[rev-vdW-DF2] reaction Ti(N(CH3)2)Cp(NH)* + H* → TiCp(NH)* + HN(CH3)2* on N/Ti-terminated TiN(100) (remark: the saddle is only one stage's, and another may be higher; DFT didn't follow the whole path): Ti-N distance in the transition state (breaking bond) = 2.16 Å, N-H distance in the transition state (forming bond) = 1.36 Å, magnitude of the transition state's imaginary frequency (rigid slab) = 1392 cm-1, net Bader charge on the adsorbate in the transition state = 0.08 e, zero-point correction to the forward barrier = 0.02 eV